CsMgHF2 (space group P4/mmm) was studied in r2SCAN+rVV10, where its ρ_calc equals 4.43 g cm⁻³, its energy above the lowest-energy combination of other phases equals 59 meV atom⁻¹ and its energy of cohesion equals 3.78 eV atom⁻¹. Within DFT-r2SCAN, Zr3Ga2 (space group P4/mbm) is found to have an rms Fermi velocity of 2.57 10⁵ m/s. K3V3O6(AsO4)2 (space group P31m) was studied in DFT-r2SCAN, where its calculated energy band gap equals 2.54 eV. Ca2Pt7AlP3 (space group I-4m2) was studied in DFT-r2SCAN, where its volume per atom equals 16.7 Å^3/atom. Within phonons alone in r2SCAN, at 300 K, CuBeSi (space group P4/nmm) is found to have an electron λ_mfp (300 K, r2SCAN) of 11.6 nm. V4WRu3 (space group Im-3m) was studied in r2SCAN+rVV10, where its volume per atom equals 13.5 Å^3/atom. Within DFT-r2SCAN, KAu4 (space group I4/mmm) is found to have a formation energy of -0.06 eV atom⁻¹. Within DFT-r2SCAN, ThGeMoO7 (space group R3m) is found to have an optical permittivity ε_opt of 2.61, a lowest optical phonon frequency of 29 1/cm, a maximum phonon frequency ω_max at Γ (with NAC) of 1005 1/cm and a negative-permittivity bandwidth in the 770–1250 cm⁻¹ range of 98 1/cm. RaBe2Cl6 (space group C2) was studied in DFT (LDA), where its TDDFT absorption depth at 30.4 nm equals 191.3 nm, its TDDFT absorption depth at 58.4 nm equals 8.8 nm, its TDDFT reflectance at 30.4 nm equals 0.40 %, its TDDFT reflectance at 58.4 nm equals 15.1 % and its α⁻¹(30.4 nm)/α⁻¹(58.4 nm) equals 21.7. Ga(H2PO2)3 (space group R-3) was studied in DFT-r2SCAN, where its ρ_calc equals 2.55 g cm⁻³, its energy above the lowest-energy combination of other phases equals 33 meV atom⁻¹ and its energy of cohesion equals 4.01 eV atom⁻¹. perovskite barium hafnium sulfide was studied in r2SCAN+rVV10, where its calculated energy band gap equals 1.53 eV. Within r2SCAN+rVV10, NaAuSe (space group Cmcm) is found to have a ρ_calc of 6.92 g cm⁻³, an energy above the lowest-energy combination of other phases of 27 meV atom⁻¹ and an energy of cohesion of 3.22 eV atom⁻¹. SrPtAl4Si2 (space group P4/mmm) was studied in DFT-r2SCAN, where its electrical resistivity due to phonon scattering at room temperature in the direction of highest conductivity, calculated with r²SCAN equals 25.37 μΩ·cm, its ratio of the largest to the smallest principal resistivity calculated with r2SCAN equals 1.69, its electrical resistivity due to phonon scattering at 77 K, calculated with Ziman's formula and the r2SCAN functional equals 3.56 μΩ·cm, its temperature coefficient of the phonon-limited resistivity at room temperature in r2SCAN equals 0.391 % per K, its Drude relaxation time at room temperature (r2SCAN) equals 15.3 fs and its ħω_p (r²SCAN) equals 3.29 eV. Within DFT-PBEsol, Sr3TbHg3Tl (space group R-3m) is found to have an average linear CTE at room temperature from full quasi-harmonic PBEsol calculations of 23.8 ppm/K, a degree of compensation of positive thermal expansion by NTE modes at room temperature, calculated with PBEsol of 0.0 % and a (∂T/∂P)_S at room temperature from PBEsol of 12.8 K/GPa. CuHS (space group Pnma) was studied in DFT-HSE06, where its calculated smallest direct gap equals 1.96 eV. Within DFT-r2SCAN, In3GaSn (space group P21/m) is found to have a formation energy of 0.07 eV atom⁻¹. Within r2SCAN+rVV10, P4O7S (space group P1) is found to have a ρ_calc of 2.49 g cm⁻³ and an energy of cohesion of 4.81 eV atom⁻¹. CdReCO6 (space group P-1) was studied in DFT-r2SCAN, where its magnetization M equals 0.00 Bohr magnetons per atom. Within DD-RSH-CAM with spin-orbit coupling, Ga2SnBr4 (space group C2/m) is found to have a calculated energy by which the lowest direct gap exceeds the band gap with the DD-RSH-CAM functional of 0.21 eV. Within DFT-r2SCAN, AgOsO3 (space group Fd-3m) is found to have a ρ_calc of 8.73 g cm⁻³, an energy above the lowest-energy combination of other phases of 49 meV atom⁻¹, an energy of cohesion of 4.70 eV atom⁻¹ and a DOS at EF of 0.06 per eV per atom. NaBiTi2O6 (space group R-3) was studied in DFT-r2SCAN, where its optical permittivity ε_opt equals 6.58, its lowest optical phonon frequency equals -104 1/cm, its maximum phonon frequency ω_max at Γ (with NAC) equals 839 1/cm, its maximum principal refractive index n_max equals 2.61 and its maximum principal-axis Born charge Z* for Ti equals 9.05 e. Within rev-vdW-DF2, TlIrI6 (space group R-3m) is found to have a ρ_calc of 5.57 g cm⁻³ and an energy above the lowest-energy combination of other phases of 141 meV atom⁻¹. LaAgSn2 (space group P4/mmm) was studied in DFT-r2SCAN, where its net transport spin polarization along the majority-spin direction equals 0.0 %. Within DFT-r2SCAN, thallium calcium chloride (space group Pnma) is found to have a magnetization M of 0.00 Bohr magnetons per atom.